DFT results

## a-Ti0.33(Si,Ge)0.67/Si0.5Ge0.5 contact sample 2 with Se incorporated on Ge site 3 (layer 1, neighbouring atoms: 1 Ti, 2 Ge, 1 Si)
DFT-r2SCAN results
change in volume relative to the undoped structure: 4.23 Å^3
residual energy E_res after removing the dopant: -0.00047 eV
absolute residual ΔV after dopant removal: 0.11 Å^3

## Si⁰–Sn–O diffusion pathway of P, with Sn substituted for Si²⁺, in Si(001)/SiO2 interface model A (entry 32: Si–Si distance 2.36 Å, Si–O–Si angle 142°)
DFT-HSE06 results
formation energy referenced to the atom in crystalline Si: 0.67 eV

## Σ17(530) grain boundary in molybdenum containing an interstitial oxygen impurity at site 2
r2SCAN (VASP, on a learned potential's structure, cutoff ev: 450, mesh ang: 32, semicore: True) results
segregation energy per defect: -2.25 eV

## substitutional gallium impurity at the a-Ni0.50(Si,Ge)0.50-on-Si0.5Ge0.5 contact (sample 1, atomic plane 3, Si site 1, first shell of 2 Ge and 2 Si)
r2SCAN (our DFT code, on VASP's structure) results
E_seg relative to the bulk: -0.18 eV
change in n-type Schottky barrier height: 0.433 eV

## Σ3 (110) twist grain boundary in Cu with S at interstitial site 1
r2SCAN (VASP, on a learned potential's structure, cutoff ev: 450, mesh ang: 32) results
segregation energy per defect: -0.7 eV

## SnCl2 insertion into H3Si-SiH3
ωB97M-V (Psi4) results
insertion barrier height: 154.83 kJ mol⁻¹

## S for Si in the film (site 2, with 5 Ti and 3 Si as neighbours) at a contact of amorphous Ti0.50Si0.50 on Si, sample 1
HSE06 + SOC results
E_seg relative to the bulk: -1.88 eV
change in n-type Schottky barrier height: 0.053 eV

## a Σ13(320) grain boundary in W with its roomy atom taken out and its tight atom taken out
r2SCAN (our DFT code, on a learned potential's structure, grain ang: 14, mesh ang: 32, relaxed ang: 10) results
segregation energy per defect: -1.93 eV
interfacial energy of the grain boundary: 3.918 J m-2

## O/Al(111) at -1% strain
the mean of r2SCAN and BEEF-vdW results
adsorption energy of atomic oxygen at 1/4 monolayer coverage: -4.42 eV
energy of adsorption of additional oxygen from 1/4 up to 1/2 monolayer coverage: -4.67 eV
adsorption energy E_ads of the O added between 1/2 and 1 ML: -5.06 eV
work function change at 1/4 ML: -0.11 eV
out-of-plane O vibration frequency at 1/4 monolayer: 393 cm⁻¹
swap energy of the two topmost layers of the oxygen-covered surface: 0.00 eV/atom

## P substituting for Ge in an amorphous Ti0.33(Si,Ge)0.67 contact film on Si0.5Ge0.5 (sample 3, site 3, 4 Ti and 2 Si neighbors)
HSE06 (our DFT code, unrelaxed, k points: 2) results
E_seg relative to the bulk: -1.06 eV
change in n-type Schottky barrier height: -0.153 eV

## Σ27(115) grain boundary in Cu with O at interstitial site 1
r2SCAN (our DFT code, on a learned potential's structure, grain ang: 14, mesh ang: 32, relaxed ang: 10) results
segregation energy per defect: -0.9 eV

## atomic oxygen on the Nb(110) surface following a 1000 L O2 exposure at 250 K
the mean of r2SCAN and BEEF-vdW results
remark: a bulk oxide is more stable
differential E_ads(O) at final coverage: -3.55 eV
average oxygen chemisorption energy: -4.30 eV

## AlF insertion into H3Si-SiH2F
CCSD(T) (PySCF, basis: cc-pV(T+d)Z) results
ΔE_r: -44.46 kJ mol⁻¹

## Si hopping along Si¹⁺-O-Si³⁺ at a Si(110)/SiO2 interface, model G (across 28: Si-O-Si 150°) at -3.0% strain
HSE06 (CP2K, on relaxed structures, arrangements: 3, test path: True) results
energy barrier for the hop: 1.40 eV

## oxygen on a monolayer of Al on Mo(110)
BEEF-vdW (VASP, free layers: 3, k points: 12, layers: 6) results
adsorption energy of atomic oxygen at 1/4 monolayer coverage: -4.22 eV
out-of-plane O vibration frequency at 1/4 monolayer: 423 cm⁻¹

## gas-phase F3Si–OSiF3
ωB97M-V (Psi4, def2-TZVPD, basis: jun-cc-pV(Q+d)Z) results
E(products) − E(reactants) for reaction with one F atom: -0.569 eV

## O jump along Si⁰–Si²⁺–O in SiO2/Si(001) interface model A at a strain of +3.0% (entry 30, d(Si–Si) = 2.39 Å, ∠Si–O–Si = 141°)
DFT-HSE06 results
total-energy change for the migration step: 5.03 eV
energy barrier for the hop: 5.49 eV

## H hopping along P(for O)-Si⁴⁺-CH2(for O) in amorphous SiO2, model A (around 60: Si-O-Si 133° and 140°)
DFT-HSE06 results
formation energy referenced to the atom in crystalline Si: -3.06 eV

## elementary diffusion step of Mg across the O–Sn–O unit, with Si(IV) replaced by Sn, at the SiO2-on-Si(110) boundary (structural model B, around site 23, 139° and 128° Si–O–Si bridges)
r2SCAN (VASP, relaxed, arrangements: 3) results
formation energy referenced to the atom in crystalline Si: -5.12 eV

## substitutional arsenic impurity at the a-Ti0.50(Si,Ge)0.50-on-Si0.5Ge0.5 contact (sample 12, atomic plane 3, Si site 2, first shell of 2 Ge and 2 Si)
r2SCAN (our DFT code, on VASP's structure) results
E_seg relative to the bulk: -0.65 eV
change in n-type Schottky barrier height: -0.830 eV

## Sb for Ge in plane 1 (site 3, with 3 Ti, 1 Ge and 2 Si as neighbours) at a contact of amorphous Ti0.62(Si,Ge)0.38 on Si0.5Ge0.5, sample 3
DFT-r2SCAN results
change in volume relative to the undoped structure: 4.97 Å^3
residual energy E_res after removing the dopant: 0.0013 eV
absolute residual ΔV after dopant removal: 0.047 Å^3

## oxygen on Ir(111)
HSE06 (our DFT code, free layers: 2, layers: 7, spin orbit: False) results
adsorption energy of atomic oxygen at 1/4 monolayer coverage: -1.73 eV

## Σ13(320) Mo grain boundary with C substituted at the loose site and S at the tight site
LDA (SIESTA, on a learned potential's structure, basis: double-ζ polarised, mesh ang: 30, reach ang: 12, transmission mesh ang: 130) results
area-specific resistance: 0.98 fΩ m²

## In substituting for Si in the film (site 10, 5 Ti and 3 Si neighbors) of the amorphous Ti0.50Si0.50/Si contact (wide sample 6)
a tunnelling model on HSE06 + SOC results
log10 of the specific contact resistance in Ω cm²: -8.53

## B for Si in plane 4 (site 4, with 4 Si as neighbours) at a contact of amorphous Ti0.50Si0.50 on Si, sample 14
HSE06 (VASP, unrelaxed, k points: 2) results
E_seg relative to the bulk: -0.79 eV
change in n-type Schottky barrier height: 0.668 eV

## oxygen on Zr(0001), after 100 L of O2 at 300 K
kinetic Monte Carlo on the mean of r2SCAN and BEEF-vdW results
remark: a bulk oxide is more stable
oxygen coverage θ_O: 0.99 ML

## B_Ge at the a-Ti0.50(Si,Ge)0.50/Si0.5Ge0.5 contact (plane 2, site 6, 3 Ge + 1 Si neighbours, wide sample 6)
DFT-r2SCAN results
change in volume relative to the undoped structure: -20.2 Å^3
residual energy E_res after removing the dopant: 0.00047 eV
absolute residual ΔV after dopant removal: 1.2 Å^3

## gas-phase H2(H3C)Si–OH
ωB97M-V (PySCF) results
E(products) − E(reactants) for reaction with one F atom: -1.194 eV

## Σ = 5 (210) grain boundary in pure copper
DFT-r2SCAN results
interfacial energy of the grain boundary: 1.01 J m-2
grain boundary excess volume: 0.339 Å
area-specific resistance: 0.141 fΩ m²

## BF insertion into H3Si-SiH3
ωB97M-V (PySCF, def2-TZVPD) results
ΔE_r: -138.99 kJ mol⁻¹

## oxygen on Re(0001), after 3 L of O2 at 200 K
kinetic Monte Carlo on BEEF-vdW (VASP) results
oxygen coverage θ_O: 0.63 ML

## atomic oxygen on the Mo(110) surface following a 1 L O2 exposure at 450 K
kinetic Monte Carlo on r2SCAN (VASP) results
oxygen coverage θ_O: 0.03 ML